- α-cristobalite SiO2(101) with 4.9 Q³ silanols/nm², adsorbed product of the step O-H* + Ru(EtCp)(dmpd) → O-Ru(dmpd)* + EtCpH (dmpd = 2,4-dimethylpentadienyl), adsorbate coverage of 0.61 per nm²: r2SCAN on r2SCAN+rVV10 geometries (remark: the product may have lower forms) adsorbate-induced vacuum level shift relative to the adsorbate-free surface -0.51 eV